| Compound | Space group | System | Method | Remark | Result |
|---|---|---|---|---|---|
| α-cristobalite SiO2(101) with 4.9 single silanols per nm² | - | band of the O-H stretch of OH bonded to Si (one mode per cell) at the reacting site after the step O-HfCl3* + H → O-HfCl2* + HCl (earlier: HfCl4 binds at O-H and loses Cl as HCl), 1.6 nm² cell | GGA-PBEsol | the product may have lower forms | avg. bond length (stretching bonds) 0.972 Å |
| baddeleyite (ZrO2) | - | point defect Mo_Zr, charge 0, spin 1, about C1 symmetry, nucleus: Zr with 7 O at 2.05 to 2.28 Å, 3.43 Å from the atom with the most spin | DD-PBE0 on HSE06 geometries | hardly checked against measurements for such a metal; the isotropic part lacks core polarization | ⁹¹Zr anisotropic hyperfine coupling constant b (A∥ = a + 2b) -0.44 MHz |
| amorphous In-Ga-Zn oxide (In:Ga:Zn = 1:4:1) | - | In atom (with a share of the trapped electrons; neighbours O at 2.14, 2.23, 2.35 and 2.62 Å; nearest metal Zn at 2.90 Å; 4.02 Å from the defect) at interstitial H (charge -1; as a hydroxyl; nearest metals Zn at 2.4 Å, Ga at 2.5 Å, In at 2.6 Å, Zn at 2.7 Å and Zn at 2.7 Å) | r²SCAN | not checked against measurements; a learned potential made the glass; it may ionize in a larger cell; metals trap two of the electrons, and in HSE06 such forms are almost never as stable as charge +1; without the cell's charged background, about 0.2 eV higher per unit of positive charge; with the core hole its sign may differ | initial-state ΔBE(In 1s) vs. the In mean in the defect-free film -0.10 eV; initial-state chemical shift of the In 1s XPS binding energy from the same atom's defect-free value -0.39 eV |
| one Ag adatom at the A step of Rh(111), the step with a square microfacet | - | - | GGA-PBEsol | the same calculation in r2SCAN+rVV10 missed its lab check on metal adatoms | adsorption energy of the adatom attached to the step from the lower terrace, free-atom reference (negative = bound) -3.459 eV |
| an N dangling bond (backed by three Ga) with added H near the interface of Si3N4 on GaN(1-100) | - | 0.8 Å into the GaN from interface 1 | HSE | one site in one model; shallow levels aren't counted; a lower structure may be missing | stable charge state across the GaN band gap 0.00 e |
| adsorbed CH2CH on the silicon-terminated (210) surface of HfSi (indexed with b < c < a) | - | - | RPBE//rev-vdW-DF2 | the same calculation in rev-vdW-DF2 missed its lab check | reaction energy of formation from gaseous CH4 and gaseous H2 2.41 eV |
| CdSe | P6_3mc, no. 186 | wurtzite structure, in tension along [10-10], other stresses relaxed | r²SCAN | - | bond distance r_Cd–Se (bond with the largest elongation, ε_tensile = 12.5%) 2.772 Å; bond distance r_Cd–Se (bond with the largest elongation, ε_tensile = 15%) 2.816 Å; bond distance r_Cd–Se (bond with the largest elongation, ε_tensile = 17.5%) 2.869 Å; bond distance r_Cd–Se (bond with the largest elongation, ε_tensile = 19.3%) 2.939 Å; bond distance r_Cd–Se (bond with the largest elongation, ε_tensile = 20%) 2.971 Å; bond distance r_Cd–Se (bond with the largest elongation, ε_tensile = 20.6%) 3.000 Å |
| C | Fd-3m, no. 227 | Be_C-S_C associate, charge -1, spin 1/2, about Cs symmetry, nucleus: Be with 3 C at 1.61 Å and 1 S at 1.76 Å, part of the defect, 1.76 Å from the atom with the most spin | HSE | - | isotropic hyperfine coupling constant for ⁹Be 1.48 MHz; dipolar hyperfine coupling constant T of ⁹Be (A∥ = a_iso + 2T) -0.36 MHz; ⁹Be nuclear quadrupolar coupling constant CQ 1.76 MHz; ηQ 0.03; net spin within the atom's Voronoi cell 0.005 electrons; l = 0 projected spin population in the atom's PAW sphere -0.001 electrons |
| wurtzite GaN | - | Be_Ga-F_N associate, in its lowest form at each charge | HSE | not checked against measurements | relaxation volume in charge state +1 with the Fermi level at the valence band maximum -1.3 Å3; relaxation volume at charge +1, Fermi level at the bottom of the conduction band 4.8 Å3; dE_f/dε_∥ ((001) biaxial strain, tension positive, charge state +1, EF = E_VBM) -31 meV/%; strain derivative of the defect formation energy for uniaxial stress along [100] (tensile strain positive), charge state +1, EF at the VBM, minimum over defect orientations -29 meV/%; strain coefficient of the formation energy (tension positive) for uniaxial loading along [100] with free lateral relaxation, most positive over orientations, charge +1, Fermi level at EV 27 meV/% |
| N-substituted 2H-MoS2 (P63/mmc, 1.56% of S replaced, N_N = 5.8×10²⁰ cm⁻³) | - | bulk layered crystal, periodic array of neutral dopants, at the undoped r2SCAN+rVV10 lattice, no spin-orbit coupling | TASK on r2SCAN+rVV10 geometries | not checked against measurements | valence band maximum relative to the Fermi level 0.243 eV; distance of the Fermi level below the bottom of the conduction band 1.369 eV |
| gas-phase proton-transfer reaction AlH(CH3)2 + PH3 → AlH(CH3)(PH2) + CH4 | - | - | PW6B95-D3(BJ)//ωB97X-D3(BJ) | - | H(products) − H(reactants) at 298 K -52.7 kJ mol⁻¹ |
| clean monoclinic HfO2(-111) surface | - | Cl atom (in Cl2Si; bonded to Si, and to Hf of the surface) of the adsorbed product of the step SiCl3* → SiCl2* + Cl* (earlier: Si2Cl6 dissociates at its bond to SiCl3; SiCl3 = trichlorosilyl), coverage 0.76 per nm² | r2SCAN+rVV10 | the product may have lower forms | length of the Cl–Si bond 2.09 Å; Cl–Hf bond length to the surface 2.93 Å; z − z(top heavy atom of the adsorbate-free surface) 1.4 Å |